Na-Ca-Ga compound NaCa$_{2}$Ga$_{4}$ in Immm, -0.75% biaxial strain in the (100) plane by vdW-DF-cx -> theoretical E$_{g}$ 0.00 eV
TaSiC2 in P-4m2, on the lattice of TiSiC2 by r²SCAN (remark: without LO-TO splitting) -> maximum zone-center phonon frequency (no LO-TO splitting) 766 cm^-1
Ca$_{2}$Ge$_{2}$Ni$_{3}$P$_{2}$Pd in C2 by PET-OMat-S (machine-learned potential) -> lowest optical phonon frequency at Γ (imaginary shown as negative) 79.04 cm^-1
BeMg3S2Te2 in R3m by r²SCAN -> ΔH$_{f}$ -1.17 eV atom⁻¹
ordered Ga$_{0.25}$Al$_{0.75}$P$_{0.5}$Sb$_{0.5}$ in Cm, +2% biaxial strain in the (001) plane by HSE06 -> V/N 25.2 Å3/atom
ordered Nb$_{2}$WSi$_{1.5}$Ge$_{0.5}$ in Immm by PET-MAD-S 1.6 (machine-learned potential) -> B$_{0}$ 195 GPa
ordered Cd$_{0.25}$Hg$_{0.75}$S$_{0.75}$Te$_{0.25}$ in R3m by PET-OMat-S (machine-learned potential) -> lowest optical phonon frequency at Γ (imaginary shown as negative) 16.16 cm^-1
Sr-Pd-Cu compound SrPdCu$_{4}$ in P-6m2, -0.75% biaxial strain in the (0001) plane by r²SCAN -> lattice parameter along the a axis 5.195 Å, unit cell dimension c 4.137 Å, ρ 7.696 g/cm³, average nearest-neighbor distance ⟨d$_{NN}$⟩ 2.616 Å, distance from palladium to the closest atom in its first coordination shell 2.579 Å, maximum distance from Pd to its first-shell neighbors 2.579 Å
Fe-Pt-Ni compound FePt$_{4}$Ni$_{4}$ in I4/mmm by PBEsol -> lattice parameter along the a axis 7.825 Å, unit cell dimension c 3.725 Å, ρ 15.59 g/cm³, average nearest-neighbor distance ⟨d$_{NN}$⟩ 2.514 Å, distance from nickel to the closest atom in its first coordination shell 2.521 Å, maximum distance from Ni to its first-shell neighbors 2.709 Å
Mn-Co compound Mn$_{6}$Co$_{7}$ in R-3m, at 4 GPa by SevenNet-l3i5 (machine-learned potential) -> V/N 11.0 Å3/atom
Nb2CoIrNi8 in P-4m2, +1.6% uniaxial strain along [100] by PBEsol -> V/N 11.8 Å3/atom
lutetium indium chromium oxide (LuInCr$_{2}$O$_{8}$) in P-3m1 by PBEsol (remark: doubtful: the pseudopotential, basis or grid may have caused an error) -> B$_{0}$ 39 GPa
Nb-Cu compound NbCu$_{3}$ in Fm-3m by SCAN -> ΔH$_{f}$ 0.09 eV atom⁻¹
CSe$_{2}$ in Cmce, at 4 GPa by HISS (remark: doubtful) -> harmonic mean of the directional hole effective masses 0.394 m_e
ordered Cd$_{0.5}$Zn$_{0.5}$Te in Pna2$_{1}$ by HSE06 -> V/N 32.0 Å3/atom
magnesium chloride (MgCl$_{2}$), free-standing 2D crystal, -0.5% biaxial strain in its plane by LDA (remark: without LO-TO splitting) -> maximum zone-center phonon frequency (no LO-TO splitting) 411 cm^-1
Al5GaAs5Se in P1, on the lattice of ScAl5As5Se by HSE06 -> theoretical E$_{g}$ 0.00 eV
Co-Ag-Cu compound Co$_{2}$Ag$_{3}$Cu$_{3}$ in Amm2, +4.5% shear strain between [010] and [001] by PBEsol -> theoretical E$_{g}$ 0.00 eV
AsB$_{6}$P$_{3}$Sb$_{2}$ in P3m1 by GAM -> theoretical E$_{g}$ 0.52 eV
Hf-Sc-Pt-Ag compound HfSc$_{2}$Pt$_{2}$Ag$_{3}$ in Amm2, at 10 GPa by HSE06 -> DOS within ~0.2 eV of E$_{F}$ 0.402 states/eV per atom
Ni2Cu2In5Bi in P3m1 by SG4 -> DOS within ~0.2 eV of E$_{F}$ 0.395 states/eV per atom
ordered Ba$_{0.25}$Sr$_{0.25}$Ca$_{0.5}$ZnSi in C2/m by r²SCAN -> ρ 4.054 g/cm³, average nearest-neighbor distance ⟨d$_{NN}$⟩ 2.726 Å, lattice parameter along the a axis 19.19 Å, lattice constant b 4.258 Å, unit cell dimension c 7.370 Å, cell angle beta (conventional cell) 112.5 degrees
Mg-Pt-Ag compound Mg$_{4}$Pt$_{2}$Ag in R-3m by PBEsol -> V/N 17.8 Å3/atom
ordered Mg$_{0.25}$Hg$_{0.75}$Se$_{0.75}$Te$_{0.25}$ in Pmm2 by r²SCAN (remark: doubtful: two programs disagree under PBEsol) -> extinction coefficient κ (λ = 589 nm) 1.818